{"formula": "SbO₂F", "sg": "Cc", "case": "F-on-O antisite defect, site 4a at 0.07 0.08 0.75, in equilibrium with the phases into which the crystal would decompose", "xc": "r2SCAN with HSE06 band edges", "remark": "further charges may be stable", "ΔE_f(q = +1) with the Fermi energy at the VBM [eV]": -2.21, "ΔE_f(q = -1) with the Fermi energy at the VBM [eV]": 4.85}